With r²SCAN, we obtain for Hf1 N2 Ti2 in C2/m a density of 8.20 g/cm³, a formation energy ΔEcp relative to the most competing phases of 95 meV per atom, a cohesive energy of 6.64 eV per atom and a density of states at the Fermi energy of 0.43 per eV per atom. Calculations on K1 Mg1 Sb1 in P4/nmm with r2SCAN+rVV10 yield a density of 3.27 g/cm³, a formation energy ΔEcp relative to the most competing phases of -127 meV per atom and a cohesive energy of 2.58 eV per atom.